DFT results

cubic RhFe4Zr [F-43m] was studied in r2SCAN, where its absorption cross section per unit volume of a small sphere in water from 400 to 700 nm equals 14 μm²/μm³ and its absorption cross section per unit volume of a small sphere in water from 700 to 1350 nm equals 3.2 μm²/μm³. Within r2SCAN, TiV5Ga2 [P-4m2] is found to have an absorption cross section per unit volume of a small sphere in water from 400 to 700 nm of 12 μm²/μm³ and an absorption cross section per unit volume of a small sphere in water from 700 to 1350 nm of 4.4 μm²/μm³. ZrMn2BC [Cmcm] was studied in r2SCAN, where its absorption cross section per unit volume of a small sphere in water from 400 to 700 nm equals 13 μm²/μm³ and its absorption cross section per unit volume of a small sphere in water from 700 to 1350 nm equals 4.3 μm²/μm³. Within r2SCAN+rVV10, tetragonal Bi3Pd4Ba2As [P-4m2] is found to have an absorption cross section per unit volume of a small sphere in water from 400 to 700 nm of 26 μm²/μm³ and an absorption cross section per unit volume of a small sphere in water from 700 to 1350 nm of 7.0 μm²/μm³.